First-principles data

Q: What does harmonic transition-state theory on optB88-vdW//rev-vdW-DF2 give for the reaction Al(C2H5)2(Cp)* → Al(C₂H₅)₂* + (Cp)* on Al/Ni-terminated NiAl(110) (remark: the same calculation in rev-vdW-DF2 missed its lab check on barriers; an adsorbate's ring lies on the surface, and has nearly left its metal; no saddle was found on the path)?
A: The log10 of the forward rate constant in s⁻¹ (200 °C) is 12.4, the log10 of the forward rate constant in s⁻¹ (300 °C) is 12.6 and the log10 of the forward rate constant in s⁻¹ (400 °C) is 12.8.

Q: What does HISS give for Rh replacing Hf in ordered Hf₀.₅Zr₀.₅O₂ (#7) (net spin 0 μB at charge -3 and 1 μB at charge -4, in a metastable form at charge -3) (remark: it has rearranged away from the named sites; a lower electronic state was found; one charge is never the lowest (negative U); the host also self-traps holes; such values missed their lab check)?
A: The emission width at 0 K (hole capture at charge -4) is 0.50 eV.

Task: estimate the r²SCAN+rVV10 result for the reaction N-H* + Cu(hfac)(vtms) → N-Cu(vtms)* + Hhfac (first ligand exchange; vtms = vinyltrimethylsilane) on β-phase Si₃N₄(0001) at coverages of 6.0 NH₂ nm⁻² and 6.0 NH nm⁻² (1.50 nm² cell).
Answer: highest occupied level of the slab (before the step, relative to vacuum) -4.24 eV, lowest unoccupied level of the slab (before the step, relative to vacuum) -0.54 eV, highest occupied level of the slab (after the step, with any gaseous product gone, relative to vacuum) -4.11 eV and lowest unoccupied level of the slab (after the step, with any gaseous product gone, relative to vacuum) -1.90 eV

Task: estimate the r²SCAN result for an O atom (bonded to 1 In, 1 Ga and 1 Zn; 3.39 Å from the defect) at an O vacancy holding one H (charge +1; as H on metal; the missing O was bonded to 3 Ga; nearest metals Ga at 1.8 Å, Ga at 2.0 Å, Ga at 2.5 Å, Ga at 3.4 Å and In at 3.6 Å) in amorphous In-Ga-Zn-O (In:Ga:Zn = 1:4:1) (remark: such values missed their lab check; a learned potential made the glass).
Answer: quadrupole coupling C_Q of ¹⁷O 5.34 MHz and field-gradient asymmetry η 0.43